First-principles data

At the DFT-HSE06 level, NaCaBN2 (No. 119) shows a calculated band gap of 3.01 eV.
At the DFT-HSE06 level, NaAuS3 (No. 15) shows a volume of 26.3 Å³ per atom.
According to DFT-HSE06, RaCd2Bi2 (No. 164) has a volume of 36.1 Å³ per atom.
At the GW (G0W0@r2SCAN) level, SrMg2Bi2 (No. 139) shows a calculated smallest direct gap of 0.747 eV.